Calculated properties

Ag1 In1 S4 Si1 (#82) by r²SCAN+rVV10 → lowest zone-center optical phonon frequency 53 cm⁻¹, highest Γ-point phonon frequency including LO–TO splitting 555 cm⁻¹, largest eigenvalue of the static dielectric tensor 8.69
MgZr5N6 (P-3m1) by r²SCAN+rVV10 → lowest zone-center optical phonon frequency 83 cm⁻¹, ω_max(Γ) without LO-TO splitting 636 cm⁻¹
Al1 Ba2 F11 V2 (#145) by r²SCAN+U → lowest zone-center optical phonon frequency 44 cm⁻¹
Ge1 In2 Te4 (#82) by r²SCAN+rVV10 → lowest zone-center optical phonon frequency 23 cm⁻¹, maximum phonon frequency ω_max 177.4 cm⁻¹
Cu1 Ni1 O2 (#12) by r²SCAN+U → lowest zone-center optical phonon frequency 147 cm⁻¹
Mg4 Mn1 Te5 (#82) by r²SCAN+rVV10 → lowest zone-center optical phonon frequency 59 cm⁻¹
Ta3Al (Cmcm) by r²SCAN → lowest zone-center optical phonon frequency 69 cm⁻¹, ω_max(Γ) without LO-TO splitting 338 cm⁻¹
orthorhombic gadolinium aluminate by r²SCAN → lowest zone-center optical phonon frequency 96 cm⁻¹
As2 Ni4 Sc1 (#136) by r²SCAN → lowest zone-center optical phonon frequency 105 cm⁻¹, ω_max(Γ) without LO-TO splitting 301 cm⁻¹
Cr1 Na2 O4 Rb1 (#11) by r²SCAN+U → lowest zone-center optical phonon frequency 49 cm⁻¹
Cu2 S2 Se2 Si1 Zn1 (#5) by r²SCAN+rVV10 → lowest zone-center optical phonon frequency 71 cm⁻¹, highest Γ-point phonon frequency including LO–TO splitting 508 cm⁻¹, largest eigenvalue of the static dielectric tensor 10.0
Al1 La3 O6 (#36) by r²SCAN+rVV10 → lowest zone-center optical phonon frequency 66 cm⁻¹, highest Γ-point phonon frequency including LO–TO splitting 765 cm⁻¹
Sc2V3O8 (C2/m) by r²SCAN → lowest zone-center optical phonon frequency 183 cm⁻¹
SrIrO4 (C2/c) by r²SCAN → lowest zone-center optical phonon frequency 58 cm⁻¹
Co1 Cs2 O4 Si1 (#36) by r²SCAN+U → lowest zone-center optical phonon frequency 49 cm⁻¹
Mg4Se3S (R3m) by r²SCAN+rVV10 → lowest zone-center optical phonon frequency 44 cm⁻¹, highest Γ-point phonon frequency including LO–TO splitting 396 cm⁻¹, average frequency ω_avg of the polar lattice vibrations 292 cm⁻¹